First-principles data

We ran harmonic transition-state theory on rev-vdW-DF2 on cyclo[C(CC)CCCCHCH]_ad → CCHCHC(CC)CC_ad on the (10-11) surface of Ru (remark: this method missed its lab check on barriers) and found that its log10 of the forward rate coefficient in s⁻¹ at 200 °C is 5.7, its log10 of the forward rate coefficient in s⁻¹ at 300 °C is 7.0, its log10 of the forward rate coefficient in s⁻¹ at 400 °C is 8.0 and its log10 k_b(300 °C) in s⁻¹, backward reaction is -0.7.
When the surface reaction CH2CHCH2* + O* ⟶ CH2CCH2* + OH* on the Mo(321) slab is calculated with harmonic transition-state theory on optB88-vdW//rev-vdW-DF2 (remark: the same calculation in rev-vdW-DF2 missed its lab check on barriers), the log₁₀(k_1/s⁻¹), forward step, per site with θ = 1 for each adsorbed reactant, T = 200 °C is -4.2, the log₁₀(k_1/s⁻¹), forward step, per site with θ = 1 for each adsorbed reactant, T = 300 °C is -1.3, the log₁₀(k_1/s⁻¹), forward step, per site with θ = 1 for each adsorbed reactant, T = 400 °C is 0.8 and the common logarithm of the rate constant of the back reaction in s⁻¹ per site, at 300 °C and unit coverages is 5.2.
When the decomposition of surface-bound C2H4 to 2 surface-bound CH2 fragments on the Ir(211) facet is calculated with harmonic transition-state theory on optB88-vdW//rev-vdW-DF2 (remark: the same calculation in rev-vdW-DF2 missed its lab check on barriers), the log10 of the forward rate coefficient in s⁻¹ at 200 °C is 2.1, the log10 of the forward rate coefficient in s⁻¹ at 300 °C is 4.1, the log10 of the forward rate coefficient in s⁻¹ at 400 °C is 5.5, the common logarithm of the rate constant of the back reaction in s⁻¹ per site, at 300 °C and unit coverages is 1.5 and the log10 of the reaction probability per incident gas molecule at 300 °C is 0.0.
When O3* → O2* + O* on Rh(211) is calculated with harmonic transition-state theory on optB88-vdW//rev-vdW-DF2 (remark: the same calculation in rev-vdW-DF2 missed its lab check on barriers; it probably has a faster way to split; no saddle, as the path falls straight to the products), the log10 of the forward rate coefficient in s⁻¹ at 200 °C is 11.2, the log10 of the forward rate coefficient in s⁻¹ at 300 °C is 11.3, the log10 of the forward rate coefficient in s⁻¹ at 400 °C is 11.3, the common logarithm of the rate constant of the back reaction in s⁻¹ per site, at 300 °C and unit coverages is -12.3 and the log10 of the reaction probability per incident gas molecule at 300 °C is 0.0.
We ran harmonic transition-state theory on r2SCAN+rVV10//rev-vdW-DF2 on the reaction CH2N* → CH2* + N* on Al/Ni-terminated NiAl(110) (remark: the same calculation in rev-vdW-DF2 missed its lab check on barriers) and found that its log10 of the forward rate coefficient in s⁻¹ at 200 °C is -5.9, its log10 of the forward rate coefficient in s⁻¹ at 300 °C is -2.5, its log10 of the forward rate coefficient in s⁻¹ at 400 °C is -0.2 and its common logarithm of the rate constant of the back reaction in s⁻¹ per site, at 300 °C and unit coverages is 1.0.